Calculated properties

According to r²SCAN, LiTlCl2 (Cmcm) (-1.5% isotropic strain within the (010) plane) has an energy difference ΔE with respect to the unstrained lattice of 1.009 meV/atom and a mean biaxial stress (tension positive) of -0.426 GPa.
According to SevenNet-0 (machine-learned potential), SrNiSi2 (R3m) has an atomic volume of 19 Å³/atom.